With rev-vdW-DF2//r2SCAN+rVV10, we obtain for the reaction C5H13O2Si* + H2 → C5H14O2Si + H* at a full inhibitor layer of trimethoxy(propyl)silane (bound by Si(nPr)(OMe)3 + H* → SiC5H13O2* + CH4O; 2.5 per nm²) on a-HfO2 (6.7 OH/nm²) (in-plane cell area 1.19 nm²) (remark: r2SCAN+rVV10 missed its lab check on layers' densities and losses; one patch of a glass that a learned potential made; the reference surface relaxed to a lower form) an energy of the adsorbed products relative to the separated reactants of 1.72 eV, an overall reaction energy, separated reactants to separated products of 2.06 eV and a product desorption energy of 0.34 eV.